Calculated properties

Calculations on an In atom (bonded to 6 O; 3.88 Å from the defect) at an O vacancy holding two H (charge +2; as one H on metal and a hydroxyl; the missing O was bonded to 2 In and 1 Zn; nearest metals In at 2.1 Å, Zn at 2.1 Å, In at 2.2 Å, Ga at 2.9 Å and Zn at 3.4 Å) in amorphous InGaZnO4 generated with a cooling rate of 3 K/ps with HSE06 on r2SCAN geometries (remark: such values missed their lab check, which had only other elements; a learned potential made the glass) yield a quadrupole coupling C_Q of ¹¹⁵In of 216 MHz.